First-principles data

HSE06 gives ordered CdHf0.5Ti0.5O3 (#146) a formation energy per atom of -2.5 eV/atom.

r2SCAN gives intermetallic TiPd2Sn (#139) an average DOS within approximately ±0.2 eV of the Fermi level of 0.500 states/eV per atom and an average electron speed at the Fermi level of 3.170 10⁵ m/s.

r2SCAN predicts that the (100) surface of Sc5SbSe5 (#12) (5.8 Å film) has a valence band maximum below the vacuum level of 3.8 eV.

LDA predicts that the (11-20) surface of potassium hexahydridosilicate (#164) (10.6 Å film) has a valence band maximum below the vacuum level of 3.7 eV.

r2SCAN+rVV10 gives a neutral I-site vacancy (VI) (3-fold site) in RbNa2AcI6 (rubidium sodium actinium iodide) (#146) (30-atom cell, from the pure elements) (remark: doubtful: it includes the strain energy of another functional's geometry) a defect formation energy of 4.2 eV.

TASK gives the (001) surface of intermetallic Ca5Au2 (#15) (3.8 Å film) an electron work function of 2.2 eV.

SCAN+rVV10 predicts that a two-dimensional crystal of Hf2NbTe2 (hafnium niobium telluride) (#139) (3 layers) (remark: doubtful) has an average DOS within approximately ±0.2 eV of the Fermi level of 0.518 states/eV per atom.

r2SCAN predicts that intermetallic TiNb2Mn3 (#123) has an average DOS within approximately ±0.4 eV of the Fermi level of 0.564 states/eV per atom and a spin polarization near the Fermi level of -29.17 %.

r2SCAN gives P-site As (AsP) in LaPd5P (lanthanum palladium phosphide) (#123) (1 in 4) an average DOS within approximately ±0.4 eV of the Fermi level of 0.360 states/eV per atom.

MACE-MPA-0 (machine-learned potential) predicts that the (010) surface of Sc4CP2 (#55) (5.2 Å film) has an E_surf of 1.5 J/m^2.

RS-DDH predicts that S-site Te (TeS) (site 1 of 4) in K4PdP2S8 (#2) (12.5% Te) has a calculated maximum bandgap in the neighbourhood of the Fermi energy of 3.161 eV and a calculated electronic gap between occupied and empty levels of 3.161 eV.

PET-OMAD-S (machine-learned potential) predicts that ordered MgAl1.5In0.5Te4 (#6) has a formation energy per atom of -0.5 eV/atom.

r2SCAN+D3(BJ) gives Sb-site Sn (SnSb) in Al6As5Sb (#146) (1 in 4) (remark: doubtful) a cell spin magnetic moment of 0.500 μ_B and a largest atomic spin magnetic moment of 0.065 μ_B.

PBEsol gives MgPb3Te2SSe (#1) a formation energy referenced to the Cm phases of MgPb3S3Se and MgPb3Te3Se of 23.63 meV per atom.

r2SCAN predicts that In substituting for Al (site 3 of 4) in TiNi2Al5 (P2/m) (1 in 20) has an average DOS within approximately ±0.4 eV of the Fermi level of 0.560 states/eV per atom.

r2SCAN+rVV10 gives Ga substituting for Al (next to 3 C) in Al6C3N2 (R-3m) (1 in 24) a ΔE_sub of 1.3 eV.

HISS predicts that the (110) surface of intermetallic MoRu2Ni2 (#107) (3.7 Å film) has a calculated VBM–CBM gap of 0.0 eV.

HSE06 gives neutral Ti on the Ba site (TiBa) (site 1 of 2) in Ba3Ti2MnO9 (barium titanium manganese oxide) (#164) (45-atom cell) a cell spin magnetic moment of 11 μ_B and a largest atomic spin magnetic moment of 2.810 μ_B.

r2SCAN gives a neutral Al-site vacancy (VAl) in ordered Ga0.5Al0.5As (#8) (40-atom cell, from the pure elements) (remark: doubtful: it includes the strain energy of another functional's geometry) a defect formation energy of 1.6 eV.

r2SCAN gives Zn substituting for Ga in Ti4GaC2S (P-6m2) (1 in 4) a ΔE_sub of 0.9 eV.

HSE06+D3(BJ) predicts that neutral Sb on the S site (SbS) in antimony sulfobromide (#12) (36-atom cell, from the pure elements) (remark: doubtful: it includes the strain energy of another functional's geometry) has a defect formation energy of 1.9 eV.

r2SCAN+D3(BJ) gives O-site Ge (Ge_O) (site 5 of 5) in β-vanadium(V) oxide (1 in 20) a cell spin magnetic moment of 4 μ_B.

r2SCAN+D3(BJ)+SOC gives a neutral S vacancy (site 2 of 3) in Pt2S3 (R-3m) (30-atom cell) an average DOS within approximately ±0.4 eV of the Fermi level of 0.295 states/eV per atom.

In experiments on MnAl (τ, P4/mmm), the ordered moment is 1.94 μB (for Mn). PBEsol predicts that manganese aluminum (#221) has an average DOS within approximately ±0.2 eV of the Fermi level of 1.044 states/eV per atom, an average electron speed at the Fermi level of 2.647 10⁵ m/s, a spin polarization near the Fermi level of -83.71 % and a largest atomic spin magnetic moment of 1.832 μ_B.